Simulation summary

We ran AM05 on CaIn₂Sb (space group P4/mmm) (under 4.5 GPa) (remark: doubtful) and found that its mean Fermi velocity is 7.862 10⁵ m/s. We ran r²SCAN on CsDyO₂ (space group R3̄m) and found that its mean Fermi velocity is 0.529 10⁵ m/s, its spin polarisation near the Fermi level is -100 % and its largest spin moment on one atom is 4.809 μB. When La2CoAg (space group R-3m) is calculated with GGA-PBEsol (remark: doubtful), the mean Fermi velocity is 3.805 10⁵ m/s. We ran SG4 on BaSrRhGe (space group R3m) (-3% (0001) biaxial strain) (remark: doubtful) and found that its mean Fermi velocity is 2.334 10⁵ m/s. We ran optB88-vdW on TaNi (space group Pm-3m) (remark: doubtful) and found that its mean Fermi velocity is 3.363 10⁵ m/s. We ran HISS on Cu₃Ag (space group Pmm2) (remark: doubtful) and found that its mean Fermi velocity is 12.20 10⁵ m/s. When palladium monotelluride (PdTe) (space group P6₃mc) is calculated with DFT-LDA (remark: doubtful), the mean Fermi velocity is 5.237 10⁵ m/s. We ran r²SCAN on MgInSnSb (space group P4mm) (on the lattice of MgInSnBi) and found that its mean Fermi velocity is 9.558 10⁵ m/s.